Computed values

Crystal	Space group	Functional	Result
In2NpBr6	P21/c	HSE06 hybrid DFT	computed band-gap energy 1.95 eV
RbNaZnTe2	C2/c	HSE06 hybrid DFT	computed min. direct gap 2.72 eV; computed SOC-corrected band gap 2.49 eV; computed SOC-corrected minimum direct gap 2.49 eV
Zr2NiIr	P21/m	r2SCAN meta-GGA	ε_2 at 3 eV excluding the intraband (Drude) term 16; ε_2 at 5 eV excluding the intraband (Drude) term 12
Cs3Ca2CdCl9	P-3m1	r2SCAN+rVV10	computed min. direct gap 5.27 eV
LaAlSi2	Pnma	r2SCAN meta-GGA	first-neighbor distance r(Si–Si) 2.38 Å; NN Al–Si separation 2.54 Å; NN La–Si separation 3.10 Å
MnSbO4	Pnc2	r2SCAN+U	NN Sb–O separation 1.94 Å; NN Mn–O separation 1.99 Å
AcIrBeN	P4/nmm	r2SCAN meta-GGA	Fermi-level DOS including spin-orbit effects 0.33 per eV per atom
CaPt4Ag	F-43m	r2SCAN meta-GGA	bulk modulus 165 GPa
Mg6PtAu2	P-62m	r2SCAN meta-GGA	elastic shear modulus 26.8 GPa; elastic modulus (E) 71.7 GPa; ν 0.34; crystal density 7.10 g cm⁻³; bulk modulus −V(∂P/∂V) 73.7 GPa; Ranganathan–Ostoja-Starzewski anisotropy index 1.2
Ce6Mg23Sb	Fm-3m	r2SCAN meta-GGA	Sb 5p orbital occupancy per atom 3.7; occupied Sb 5p band centre relative to E_F -2.37 eV
Co4InO8	Cm	r2SCAN+U	formation enthalpy -1.20 eV atom⁻¹
Li4PmDy3Se8	R-3m	r2SCAN meta-GGA	E_above_hull 2 meV per atom; crystal density 5.71 g cm⁻³
Sr2PtZn4Ge3	P-4m2	r2SCAN meta-GGA	NN Zn–Ge separation 2.51 Å; NN Pt–Zn separation 2.55 Å; NN Sr–Zn separation 3.31 Å
tungsten(VI) oxytetrachloride	I4	HSE06 hybrid DFT	computed min. direct gap 3.00 eV; computed SOC-corrected band gap 2.86 eV; computed SOC-corrected minimum direct gap 2.89 eV
AsS5F	P1	r2SCAN+rVV10	24 component of the elastic stiffness tensor in Voigt notation -1.8 GPa; 25 component of the elastic stiffness tensor in Voigt notation -2.5 GPa; 26 component of the elastic stiffness tensor in Voigt notation -3.8 GPa; 34 component of the elastic stiffness tensor in Voigt notation -0.1 GPa; 35 component of the elastic stiffness tensor in Voigt notation 1.0 GPa; 36 component of the elastic stiffness tensor in Voigt notation -1.2 GPa
Ba8Fe8O21	P1	r2SCAN+U shifted to the HSE06 gap	refractive index at 589 nm in a direction 39° from the a axis 2.38; index of refraction at 589 nm for light polarized 40° from the c-axis 2.90; n (λ = 589 nm, E at 14° to b) 3.33
CaCuMg14O16	P4/mmm	HSE06 hybrid DFT	computed band-gap energy 2.44 eV
Na2PTe3	C2/m	r2SCAN+rVV10	formation enthalpy -0.54 eV atom⁻¹
tantalum triselenide	P21/m	r2SCAN+rVV10	44 component of the elastic stiffness tensor in Voigt notation 36.7 GPa; 55 component of the elastic stiffness tensor in Voigt notation 26.0 GPa; 66 component of the elastic stiffness tensor in Voigt notation 19.7 GPa; 15 component of the elastic stiffness tensor in Voigt notation 3.1 GPa; 25 component of the elastic stiffness tensor in Voigt notation 5.2 GPa; 35 component of the elastic stiffness tensor in Voigt notation 15.9 GPa
C10H10K2O8S2	P21/c	r2SCAN+rVV10	electron mass parallel to the b-axis 0.94 m_e; electron effective mass along c 1.6 m_e
Pd2SnSb	P-6m2	r2SCAN meta-GGA	Fermi-level DOS including spin-orbit effects 0.36 per eV per atom
Rb2SrPuBr6	P21/c	r2SCAN+U	site-projected magnetic moment of Pu 5.60 Bohr magnetons
Ba2Pd6GeTe	C2/m	r2SCAN meta-GGA	Fermi-level DOS including spin-orbit effects 0.33 per eV per atom
SrY2Ir9	R-3m	r2SCAN meta-GGA	Sr-4d N(E_F) per eV per Sr atom 0.31; Y-4d N(E_F) per eV per Y atom 0.25; Ir-5d N(E_F) per eV per Ir atom 1.05
CaYRh2	Fm-3m	r2SCAN meta-GGA	bare plasma frequency ω_pl 5.84 eV; r.m.s. Fermi speed 8.73 ×10⁵ m/s; ρ_0λ product 12.8 ×10⁻¹⁶ Ω m²
NiPd2Au	R-3m	r2SCAN meta-GGA	optical dielectric constant (real part, 633 nm) -11; imaginary part of the dielectric function at 633 nm 21
Ba2InHfO6	Fm-3m	r2SCAN meta-GGA	Fermi-level DOS including spin-orbit effects 0.56 per eV per atom
La3Sc2Mg3	Immm	r2SCAN meta-GGA	mean local plus induced spin moment per Sc atom 0.70 Bohr magnetons
Sc5CrRu6	Immm	r2SCAN meta-GGA	principal EFG component V_zz at the Cr site 1.12 ×10²¹ V/m²; quadrupole asymmetry parameter for chromium 0.21; size of the Cr NMR quadrupolar coupling C_Q 4.05 MHz; max. NQR freq. (Cr) 2.04 MHz
BaIn4	P-1	r2SCAN meta-GGA	bare plasma frequency ω_pl 3.47 eV; r.m.s. Fermi speed 6.84 ×10⁵ m/s; ρ_0λ product 30.1 ×10⁻¹⁶ Ω m²; minimum plasma frequency 2.54 eV; maximum plasma energy ħω_p 4.10 eV; product of bulk resistivity and mean free path (ρ_0λ) along the optimal axis 22.9 ×10⁻¹⁶ Ω m²
BaRhAl6	P4/mmm	r2SCAN meta-GGA	optical dielectric constant (real part, 633 nm) -1.9; imaginary part of the dielectric function at 633 nm 15
MgNiAu2	P4/mmm	r2SCAN meta-GGA	ε_2 at 0.5 eV excluding the intraband (Drude) term 47; ε_2 at 0.75 eV excluding the intraband (Drude) term 32; ε_2 at 1 eV excluding the intraband (Drude) term 41; ε_2 at 1.25 eV excluding the intraband (Drude) term 40; ε_2 at 1.5 eV excluding the intraband (Drude) term 27; ε_2 at 2 eV excluding the intraband (Drude) term 21